Compound	Space group	Method	Remark	Electron effective mass [electron masses]
Cs2LaBiTe4	P2/m	r²SCAN+D4	doubtful	0.29
MgCdGe2P4	I-4	LMBJ	doubtful	0.30
Sr2Al2Si2P3N3	P1	vdW-DF3-opt1	-	0.47
BeGePAs	I212121	TPSS	-	0.33